| crystal | space group | case | functional | remark | ΔE vs. the calculation with initially parallel spins [meV per Mn atom] |
|---|---|---|---|---|---|
| Mn2C | Pnnm | spins up-up-down-down | LDA | doubtful | -0.001 |
| MnAl₂Ga | P6₃/mmc | spins 90° spiral | WC | doubtful: it includes the strain energy of another functional's geometry | 7.902 |
| ZrMnGe | P-62m | spins up-up-down | r²SCAN | doubtful | 201.6 |
| Mn₂NiZnC | P4/mmm | spins 120° spiral | AM05 | doubtful | 27.57 |
| Hf2MnNi3 | R-3m | spins up-up-down-down | SCAN+rVV10 | doubtful | 138.8 |
| TaMnRhPt | Pmmm | spins up-up-down | GGA-PBEsol | doubtful | 54.30 |
| L12 MnPt₃ | - | spins tetrahedral | GGA-PBEsol | doubtful | 51.10 |
| Mn₃Ge | Pm-3m | spins up-up-down | r²SCAN+SOC | doubtful: it includes the strain energy of another functional's geometry | -161.2 |
| LaPdMnGe2 | I-4m2 | spins up-up-down | WC | doubtful | 19.95 |
| RbKMnF₆ | F-43m | spins tetrahedral | HSE | doubtful: the k-mesh, or the interpolation on it, may be too coarse | 2.604 |
| MnAl | Pm-3m | spins up-up-down-down | HSE | doubtful: it includes the strain energy of another functional's geometry | 150.1 |
| MnPd₅Bi | P4/mmm | spins up-up-down | LDA (VWN) | doubtful | 40.49 |
| MnAlGe | Pmmn | spins 90° spiral | HSE | doubtful: it includes the strain energy of another functional's geometry | 145.2 |
| MnPdP | P-62m | spins up-up-down | r²SCAN | doubtful | 40.08 |
| MnTiSb₂ | P-3m1 | spins up-up-down | HSE | doubtful | 144.9 |
| MnRh₃Ga₂ | P-3m1 | spins up-down-up-down | r²SCAN | doubtful | 28.52 |